* Co2Pd3CrO6 (No. 12), +1.5% biaxial strain in the (001) plane, other dimensions held: PET-OMat-S (machine-learned potential) strain energy 5.260 meV/atom, mean in-plane stress σ_∥ (positive = tensile) 4.939 GPa
* Ni4PtFe (No. 156), +1% biaxial strain in the (0001) plane, other dimensions held: GGA-PBE total magnetic moment per atom 0.91 μ_B/atom
* calcite-type gallium borate: r²SCAN lowest zone-centre optic mode frequency (negative when imaginary) 232.3 cm⁻¹
* Sn2GeC (No. 24), +3.6% biaxial strain in the (001) plane, other dimensions held: PET-OMAD-S (machine-learned potential) strain energy 27.57 meV/atom, mean in-plane stress σ_∥ (positive = tensile) 5.401 GPa